Q: What does DFT-HSE06 give for Bi2GeS4 (100) (Pnma) (outermost layer S, subsurface Ge, from the bulk band edges)?
A: The E_vac − E_VBM is 5.80 eV.

Task: estimate the DFT-r2SCAN result for Ga4Sm9 (100) (I4/m) (outermost layer half a layer of Sm, subsurface Sm and SmGa).
Answer: isotropic surface stress f (tensile positive) 1.0 N/m

Task: estimate the DFT-HSE06 result for O on N's site in Ca3BN3 (P4/mmm) (site 1c at 0.5 0.5 0).
Answer: (+1/0) level relative to the valence band maximum 1.30 eV and (+1/0) level's depth below the conduction band minimum 0.02 eV

Q: What does r²SCAN+rVV10 give for the (201) surface of La2S3 (Pnma) (ending in half a plane of S over S (out of LaS), half a plane of La, La (out of LaS), half a plane of S and S)?
A: The surface energy σ is 0.79 J/m^2.

Task: estimate the r²SCAN with HSE06 band edges result for an Al-on-Ge substitution in ordered BeGeAs0.5P1.5 (C2) (under the most favorable growth conditions for the defect).
Answer: energy of formation for net charge 0 with the electron chemical potential at the VBM 0.81 eV and energy of formation for net charge -1 with the electron chemical potential at the VBM 0.85 eV

Q: What does DFT-r2SCAN give for V9O17 (001) (P-1) (outermost layer O, subsurface V2O, O and O)?
A: The shift of the outer O atoms toward the vacuum, relative to the slab midplane is 0.40 Å.

Task: estimate the PBE0 result for Si on Zn's site next to interstitial H in wurtzite ZnO (P63mc).
Answer: (+3/+1) level relative to the valence band maximum 2.65 eV

Task: estimate the r²SCAN with HSE06 band edges result for a N-on-P substitution in RuSi4P4 (P1) (at (0.77, 0.64, 0.56), Wyckoff 1a) (remark: further charges may be stable).
Answer: ZPL energy for hole capture by the -2 charge state 2.03 eV, dFC (hole capture, initial charge state -2) 0.75 eV, average phonon energy ⟨ħω⟩ for hole trapping at a defect of charge -2 25 meV, lower limit of the Huang-Rhys parameter for hole capture at q = -2 30.3, classical energy barrier for hole capture by multiphonon emission at charge -2 0.55 eV and PL peak position for radiative hole capture by the -2 charge state 1.28 eV

Task: estimate the r²SCAN with HSE06 band edges result for a vacancy on the Al sublattice in Al2Mg3Si3O12 (Ia-3d) (under the most favorable growth conditions for the defect).
Answer: formation energy with the Fermi level at midgap 2.49 eV

Task: estimate the r²SCAN+rVV10 with HSE06 band edges result for a N-on-Se substitution in ScCuBaTe2Se (Cmcm) (under the most favorable growth conditions for the defect).
Answer: energy of formation for net charge 0 with the electron chemical potential at the VBM 2.48 eV and energy of formation for net charge -1 with the electron chemical potential at the VBM 2.50 eV

Task: estimate the r²SCAN+rVV10 with HSE06 band edges result for Sr vacancy in SrCa2Se3 (P-3m1).
Answer: ZPL of the conduction-band-to-defect transition (initial charge state -1) 2.15 eV, Franck–Condon shift for electron capture at charge -1 0.46 eV, mean phonon energy ħω for electron capture at q = -1 23 meV, lower bound to the Huang-Rhys S factor for electron capture at a centre in charge state -1 20.0, classical nonradiative multiphonon (NMP) barrier for electron capture in charge state -1 1.53 eV and PL peak position for radiative electron capture by the -1 charge state 1.68 eV

Task: estimate the DFT-r2SCAN result for an isolated Co impurity in L12 Al3Ti (remark: it replaces Al; with a chemical potential of -0.22 eV for the replaced atom).
Answer: impurity solution energy relative to its pure element -0.93 eV

Q: What does r²SCAN+rVV10 give for B1 ThSb?
A: The calculated energy gap including spin-orbit interaction is 0.00 eV.

Q: What does DFT-r2SCAN give for PtBaF6 (11-20) (R-3m) (outermost layer 2 F, subsurface BaPtF2)?
A: The occupied surface-state energy referenced to the valence band top is 0.24 eV and the isotropic surface stress f (tensile positive) is 0.6 N/m.

Q: What does DFT-r2SCAN give for the (10-11) surface of ScAl3 (P63/mmc) (ending in half a plane of Al over half a plane of Sc and ScAl3 and, on the other side, ending in half a plane of Sc over half a plane of Al and 2 Al)?
A: The average surface energy is 1.46 J/m^2 and the mean tensile surface stress averaged over in-plane directions is 1.6 N/m.

Q: What does DFT-r2SCAN give for the (101) surface of Mn3Sn2 (Pnma) (ending in Sn over 2 Mn)?
A: The surface energy σ is 1.00 J/m^2.